* Fe3O2F2 (Pmma): r2SCAN+U hole effective mass along [010] 9.5 m_0, hole mass along the a-axis 13 m_0
* CsPbGaF6 (P312): r2SCAN mh* (ab plane) 4.5 m_0
* Ag2CrO5 (C2/c): r2SCAN hole effective mass at 8° from the c axis 0.51 m_0, hole effective mass along [010] 2.8 m_0, mh at 8° to the (100) plane normal 4.8 m_0
* CuMgScTe3 (P21/m): r2SCAN+rVV10 hole effective mass along [010] 0.18 m_0, mh at 16° to the (100) plane normal 2.9 m_0, hole effective mass at 16° from the c axis 4.4 m_0